| formula | system | theory | remark | activation energy (Ea) relative to the adsorbed reactant state [eV] |
|---|---|---|---|---|
| splitting of Si₃H₈* into SiH₃SiH₂* and SiH₃* on the silicon-terminated (110) face of Mo₃Si already carrying 14.8 adsorbed fluorine atoms per square nanometer | simulation cell of 1.35 nm² in the surface plane | rev-vdW-DF2 | this method missed its lab check on clean surfaces' barriers; the surface itself rearranges; the layer rearranges into a lower form than its reference; it may split as it lands; the layer has a lower arrangement that the search missed; counts from the reactant's rearranged layer; the top may be too high, as its layer is in a higher form than the reactant's; may include a further rebuilding of the surface; the barrier may be too low, as DFT didn't follow the whole path; an earlier saddle may be higher | 3.03 |